Y6Ir5Au [Immm] was studied in DFT-r2SCAN, where its Y–Ir nearest-neighbor distance equals 2.94 Å and its Y–Au nearest-neighbor distance equals 3.00 Å. Zr4AsP3 [R-3m] was studied in DFT-r2SCAN, where its Zr–P nearest-neighbor distance equals 2.61 Å and its Zr–As nearest-neighbor distance equals 2.76 Å. monoclinic TlPd2F8 [C2/c] was studied in DFT-r2SCAN, where its Pd–F nearest-neighbor distance equals 1.95 Å and its Tl–F nearest-neighbor distance equals 2.12 Å. Within DFT-r2SCAN, AgZn4Al [C2/c] is found to have a closest Zn–Zn contact distance of 2.59 Å and an Ag–Al nearest-neighbor distance of 2.63 Å. Within DFT-r2SCAN, hexagonal CsZn4SbO7 [P6_3mc] is found to have a Zn–O nearest-neighbor distance of 1.92 Å, a Sb–O nearest-neighbor distance of 2.02 Å and a Cs–O nearest-neighbor distance of 3.08 Å. orthorhombic CsAc2F7 [Cmmm] was studied in DFT-r2SCAN, where its Ac–F nearest-neighbor distance equals 2.42 Å and its Cs–F nearest-neighbor distance equals 3.35 Å. Within DFT-r2SCAN, tetragonal SrCa14Mg [P4/mmm] is found to have a Ca–Mg nearest-neighbor distance of 3.80 Å, a closest Ca–Ca contact distance of 3.83 Å and a Sr–Ca nearest-neighbor distance of 3.93 Å. orthorhombic Mn8Sn2B3 [Pmmn] was studied in DFT-r2SCAN, where its closest B–B contact distance equals 1.84 Å, its Mn–B nearest-neighbor distance equals 2.17 Å and its Mn–Sn nearest-neighbor distance equals 2.77 Å. orthorhombic Mg2SnBi [Cmcm] was studied in r2SCAN+rVV10, where its Mg–Sn nearest-neighbor distance equals 2.99 Å and its Mg–Bi nearest-neighbor distance equals 3.14 Å. Within DFT-r2SCAN, tetragonal Ti2Fe2Co2InGa [P-4m2] is found to have a Co–Ga nearest-neighbor distance of 2.55 Å, a Ti–Co nearest-neighbor distance of 2.55 Å, a Ti–Fe nearest-neighbor distance of 2.56 Å and a Fe–In nearest-neighbor distance of 2.63 Å. Within DFT-r2SCAN, orthorhombic V2Ru2Ga [Cmcm] is found to have a V–Ru nearest-neighbor distance of 2.52 Å and a Ru–Ga nearest-neighbor distance of 2.58 Å. Within DFT-r2SCAN, triclinic Ti2NbZn2 [P-1] is found to have a closest Zn–Zn contact distance of 2.52 Å, a Ti–Zn nearest-neighbor distance of 2.69 Å and a Nb–Zn nearest-neighbor distance of 2.76 Å. Within DFT-r2SCAN, MnNi5Al4 [P4/mmm] is found to have a Ni–Al nearest-neighbor distance of 2.47 Å and a Mn–Ni nearest-neighbor distance of 2.52 Å. Within DFT-r2SCAN, hexagonal Ta6CoAl2 [P-62m] is found to have a Ta–Co nearest-neighbor distance of 2.46 Å and a Ta–Al nearest-neighbor distance of 2.75 Å. MnGeO2Br [P21/m] was studied in r2SCAN+U+rVV10, where its Ge–O nearest-neighbor distance equals 1.82 Å, its Mn–O nearest-neighbor distance equals 2.12 Å and its Mn–Br nearest-neighbor distance equals 2.61 Å. trigonal Ba3Lu2WO9 [P-3m1] was studied in DFT-r2SCAN, where its W–O nearest-neighbor distance equals 1.93 Å, its Lu–O nearest-neighbor distance equals 2.11 Å and its Ba–O nearest-neighbor distance equals 2.89 Å.